polar orthorhombic (Pca21) ZrO2 with Si on 6.25% of the cation sites, (111) film at +1% biaxial strain, one quasi-random Zr30Si2O64 cell, uniform polarization reversal through the tetragonal structure
functional: HSE06 on r2SCAN+rVV10 geometries
remark: not checked against measurements; the polar phase is strongly distorted
switching barrier: 32.9 meV per formula unit

Ge-Si bond oxidation by H₂O₂ + NH₃ in water (SiGe, cluster model Ge(SiH₃)(OH)₂-SiH₃), multi-step oxidation pathway, 3 extra explicit waters, 1 mol L⁻¹ pre-associated etchant
functional: PBE0-D3(BJ)/SMD//B3LYP-D4
remark: this method missed its lab check
Gibbs energy of the product complex relative to the separated reactants (25 °C): -415.3 kJ/mol

an O vacancy with added H near the interface of amorphous Al2O3 on amorphous InGa3Zn2O8, 0.4 Å into the amorphous Al2O3 from interface 2
functional: HISS
remark: one site in one model; includes a wider rearrangement of the stack; a lower structure may be missing; the passivant doesn't stay bonded at the defect; not checked against measurements
passivation reaction energy (negative if exothermic) exchanging atoms with H2 molecules (Fermi level at mid-gap of amorphous InGa3Zn2O8): -1.68 eV

AlHF₂(a) → AlHF(a) + F(a) on IrAl(110)-Al/Ir
functional: harmonic transition-state theory on optB88-vdW//rev-vdW-DF2
remark: the same calculation in rev-vdW-DF2 missed its lab check on barriers; the saddle has no imaginary mode on a rigid slab
log10 of the reaction probability per collision from the gas (300 °C): 0.0

Si–C bond cleavage by HF in the low-k organosilicate cluster model SiF₃-CH₃ in aqueous solution, no further explicit waters, etchant at 1 mol/L, direct path with no adduct
functional: LC-ωPBE-D3(BJ)/SMD//B3LYP-D4
remark: this method missed its lab check
Gibbs energy of the reactant complex relative to the separated reactants (25 °C): 22.9 kJ/mol
Gibbs energy of the transition state relative to the separated reactants (Si-F forms, Si-C breaks and H transfer, 25 °C): 165.3 kJ/mol
Gibbs energy of the product complex relative to the separated reactants (25 °C): -63.9 kJ/mol

AlNi (space group Pm-3m), step (edge ∥ [011]) on the (100) surface (Al termination), vicinal (6 -1 1), 12.2 Å terraces, step height one layer, no reconstruction, lowest-energy PBEsol edge termination at mid-range μ, minimum edge CN = 7 on Al, Al deficit of 1 per period vs. bulk plus terraces
functional: LDA on rescaled PBEsol geometries
remark: the same calculation in r2SCAN+rVV10 missed its lab check
step formation energy per period (chemical potentials midway between the pure elements' limits): 414 meV
step formation energy per length (chemical potentials midway between the pure elements' limits): 103.3 meV/Å
step formation energy per period (Ni-rich, at pure Ni's chemical potential): -295 meV
step formation energy per period (Al-rich, at pure Al's chemical potential): 1124 meV

a Si vacancy near the interface of Si3N4 on Si(001), 5.5 Å into the Si from interface 2, at a site bonded to 4 Si
functional: hybrid DFT (HSE06)
remark: one site in one model; one charge is only metastable; this method missed its lab check
transition level above valence band of Si (-1/-2): 1.30 eV
transition level below conduction band of Si (-1/-2): -0.18 eV
transition level above valence band of amorphous Si3N4 (-1/-2): 2.70 eV
transition level below conduction band of amorphous Si3N4 (-1/-2): 1.75 eV

short-circuited Pt(001)/BaTiO₃(001)/Pt(001) capacitor with a tetragonal P4mm film, 17 cation planes with TiO₂ outermost, ε_biaxial = -3%, Pt in the fcc structure strained to the film's in-plane cell, sharp-interface monodomain model
functional: LDA on r2SCAN+rVV10 geometries
remark: the same calculation in HSE06 missed its lab check; a band edge is near the Fermi level in r2SCAN+rVV10, so carriers may spill into the film
electron barrier (interface that the polarization points away from): 0.45 eV
electron barrier (interface that the polarization points toward): -0.14 eV
hole barrier (interface that the polarization points away from): 1.37 eV
hole barrier (interface that the polarization points toward): 1.97 eV

amorphous TiO₂ with 4.1×10¹⁴ OH/cm², reaction Ru(cymene)(chd) → Ru(cymene)* + chd (Ru(cymene)(chd) = (1,3-cyclohexadiene)(p-cymene)ruthenium), cell footprint 1.46 nm², gas pressure set to 10 Pa
functional: transition-state theory on HSE06-D3(BJ)//r2SCAN+rVV10
remark: r2SCAN+rVV10 missed its lab check on sticking probabilities; a higher saddle may lie on the way; a lower path may exist; a spin crossing wasn't calculated; one patch of a glass that a learned potential made; the saddle covers only part of the step; with estimated vibrations
log10 of the rate constant of the reaction from the adsorbed state in s⁻¹ (250 °C): -1.7

F_O in amorphous In-Ga-Zn-O (In:Ga:Zn = 3:2:1), fourfold-coordinated O site, originally 1.89 Å from Ga, 1.94 Å from Zn, 2.18 and 2.49 Å from two In, Fermi level at the bottom of the conduction band, ½F₂ and ½O₂ as references
functional: hybrid DFT (HSE06)
remark: a learned potential made the glass; not checked against measurements; one site in one model
formation energy (charge +1): -0.78 eV
formation energy (charge -1): 1.89 eV

bare Cu(111), full inhibitor layer of HCOOH (bound by HCOOH → CHO2* + ½ H2), 1.48 nm² cell, 6.7 molecules per nm²
functional: rev-vdW-DF2//r2SCAN+rVV10
remark: r2SCAN+rVV10 missed its lab check on layers' densities and losses
mean reaction energy per molecule: -0.49 eV
reaction energy of putting back the most weakly held molecule: -0.44 eV

oxygen vacancy in 10:1:1 amorphous In-Ga-Zn oxide (In:Ga:Zn cation ratio), sample mean
functional: HISS
remark: a learned potential made the glass; not checked against measurements
long-range migration barrier from the deepest site (charge +2): 1.41 eV

the reaction SiH3N(CH3)2* → N(CH3)2* + SiH3* on Si-terminated IrSi(011) (axes b < a < c)
functional: optB88-vdW//rev-vdW-DF2
remark: not checked against measurements; a pose with a barely broken bond is lower
reaction energy (each species adsorbed separately): -0.69 eV

CH₂C(C)O adsorbed on the Pt (111) facet
functional: RPBE//rev-vdW-DF2
remark: the same calculation in rev-vdW-DF2 missed its lab check
formation energy (against CH4(g), H2O(g) and H2(g)): 4.98 eV

amorphous In-Ga-Zn oxide (In:Ga:Zn = 3:1:1), O atom (neighbours Ga at 1.95 Å (which has 5 O), In at 2.12 Å (6 O), In at 2.18 Å (6 O), In at 2.18 Å (6 O)), defect-free, quenched sample 3, 1 eV broadening, energy scale calibrated to ZnO's measured peak
functional: r2SCAN with half a core hole
remark: such values missed their lab check; a learned potential made the glass
onset of the O K-edge absorption (where the cross-section reaches 0.25 Mb): 532.26 eV
centroid of the O K-edge absorption (over 528 to 548 eV): 538.99 eV
peak energy of the O K-edge absorption (1st of 2 peaks): 534.2 eV
peak energy of the O K-edge absorption (2nd of 2 peaks): 539.7 eV

amorphous SiO₂ with 4.1×10¹⁴ OH/cm², tetrakis(dimethylamido)hafnium adsorbed on a full inhibitor layer of 1,2,4-triazole (bound by triazole + OH* → C2H2N3* + H2O; 3.4 per nm²), cell footprint 1.45 nm², gas pressure set to 10 Pa
functional: transition-state theory on optB88-vdW//r2SCAN+rVV10
remark: not checked against measurements; one patch of a glass that a learned potential made; the slab has a lower form; with estimated vibrations
log10 of the equilibrium fractional coverage by the intact molecule, ignoring reactions (250 °C): -6.2

adsorbed HCl on Rh(111) with preadsorbed I at 6.0 atoms/nm², A = 1.01 nm²
functional: RPBE//rev-vdW-DF2
remark: the same calculation in rev-vdW-DF2 missed its lab check on clean surfaces
adsorption energy (negative if bound): 0.11 eV

surface reaction CH₃CH_ads → CH₂CH_ads + H_ads on single-crystal Ni(111)
functional: harmonic transition-state theory on RPBE//rev-vdW-DF2
log10 of the forward rate constant in s⁻¹ (200 °C): 6.0
log10 of the forward rate constant in s⁻¹ (300 °C): 7.2
log10 of the forward rate constant in s⁻¹ (400 °C): 8.0
log10 of the backward rate constant in s⁻¹ (300 °C, per site at unit coverages): 8.1

gaseous SnMe(NH2)3, name: triamido(methyl)tin
functional: binary-encounter-Bethe (BEB) theory on Hartree-Fock orbitals with an ωB97M-V threshold
remark: not checked against measurements
total electron-impact ionization cross section at 10 eV: 0.149 Å²
total electron-impact ionization cross section at 12 eV: 0.680 Å²
total electron-impact ionization cross section at 15 eV: 2.08 Å²
total electron-impact ionization cross section at 20 eV: 5.16 Å²
total electron-impact ionization cross section at 30 eV: 9.66 Å²
total electron-impact ionization cross section at 50 eV: 13.4 Å²

two H sitting in one O vacancy of amorphous In-Ga-Zn oxide having In:Ga:Zn = 3:1:2
functional: HISS
remark: a learned potential made the glass; not checked against measurements
standard deviation over sites of the transition level (+2/0): 0.18 eV
standard deviation over sites of the transition level (+2/0, after any downhill hop at each charge): 0.18 eV

Zr-doped Σ7 (321)[-111] symmetric tilt grain boundary in bcc Mo, 1 solute atom per 0.93 nm²
functional: DFT (PBEsol)
remark: only its sign in r2SCAN was checked against measurements
Rice-Wang change in the work of separation per solute atom (negative if embrittling) (solute left where the cleavage finds it): -0.02 eV

splitting of Co(C₂H₄)Cl* into co-products CoCl* and C₂H₄* on the (0001) face of cobalt
functional: RPBE//rev-vdW-DF2
remark: this method puts whole depositions too far uphill
reaction energy (each species adsorbed separately): -0.08 eV

Si₃₂P₄O₇₄ model of phosphosilicate glass with one phosphorus atom per eight silicon atoms, reaction P-O + H2 → P-H + H-O of one molecule with one P-O bond, at one 1.55 Å bond picked for a low transition state, with the attacked P bonded to 4 O, and the leaving O to 1 P and 1 Si at an angle of 147° to the bond, with the molecule beside it, before it reacts
functional: r2SCAN+rVV10
remark: the glass is a bond-switching model
Bader charge of the attacked P: 3.77 e
Bader charge of the leaving O: -1.60 e
Bader charge of the molecule's attacking H: -0.06 e
Bader charge of the transferred H: 0.06 e

polar Pca2₁ phase of Hf₀.₅Zr₀.₅O₂ with 6.25 cat.% Ba and 12.5 cat.% Ta, no applied stress, one SQS realization with cell contents Hf₁₃Zr₁₃Ta₄Ba₂O₆₄
functional: r2SCAN+rVV10
mean Bader charge of Ta: 3.03 e
mean Bader charge of Hf: 2.72 e
mean Bader charge of Zr: 2.68 e
mean Bader charge of Ba: 1.53 e
mean Bader charge of O: -1.34 e

the reaction BF* → B* + F* on Ir(111)
functional: rev-vdW-DF2
remark: not checked against measurements
reaction energy (each species adsorbed separately): 2.14 eV

Si (Fd-3m) with As on 0.781% of the Si sites (3.9×10²⁰ cm⁻³), periodic array of neutral dopants, at the undoped r2SCAN lattice, no spin-orbit coupling
functional: DFT (r2SCAN)
remark: the same calculation in HSE06 missed its lab check
Fermi level above the valence band edge: 0.921 eV
optical effective mass of the electrons: 0.344 m_e
unscreened plasma energy: 1.25 eV

4H-SiC, Zn(C) center, site 2b, first coordination shell 4 × Si, average site–Si distance 1.88 Å
functional: DFT (r2SCAN)
Bader charge of the Zn atom (defect charge +4): 0.17 e
Bader charge of the Zn atom (defect charge +3): -0.22 e
Bader charge of the Zn atom (defect charge -1): -0.94 e
Bader charge of the Zn atom (defect charge -2): -1.06 e

gaseous Ir(O)H2⁺, triplet, cation of: dihydridooxoiridium
functional: ωB97M-V//ωB97X-D3(BJ)
remark: the singlet is spin-contaminated, so the true gap is probably about twice this
electronic energy of the singlet relative to the triplet: 0.36 eV

CH2CCC adsorbed on Sc/Si-terminated ScSi(010) (axes c < a < b)
functional: RPBE//rev-vdW-DF2
remark: the same calculation in rev-vdW-DF2 missed its lab check
formation energy (against CH4(g) and H2(g)): 6.59 eV

a shorted capacitor of wurtzite Al0.75Y0.25N (0001) between Si-ended NiSi2(111) electrodes, 8 cation planes thick, ordered alloy with zigzag chains of the rarer cation, fluorite-type NiSi2 strained to fit the film, abrupt single-domain model, at the interface that the polarization points away from
functional: r2SCAN+rVV10
remark: not checked against measurements
areal density of contacts from the film's N to the electrode's Si: 8.1 per nm²
shortest length of contacts from the film's N to the electrode's Si: 1.77 Å
mean length of contacts from the film's N to the electrode's Si: 1.82 Å
areal density of contacts from the film's Y to the electrode's Si: 2.7 per nm²
shortest length of contacts from the film's Y to the electrode's Si: 2.90 Å
mean length of contacts from the film's Y to the electrode's Si: 2.90 Å

gas-phase ion-pair formation e⁻ + AlH(OMe)2 → AlH(OMe)⁺ + OCH3⁻ + e⁻
functional: B2GP-PLYP-D3(BJ)//ωB97X-D3(BJ)
remark: not checked against measurements
thermochemical threshold energy at 0 K: 10.21 eV

amorphous InGaZnO4 (cooled at 270 K/ps), O atom (bonded to 3 In and 1 Ga at 2.14 to 2.22 Å), defect-free, quenched sample 5
functional: DFT (r2SCAN)
remark: such values missed their lab check; a learned potential made the glass; the sign means little, as η is near 1
quadrupole coupling C_Q of ¹⁷O: 1.31 MHz
field-gradient asymmetry η: 1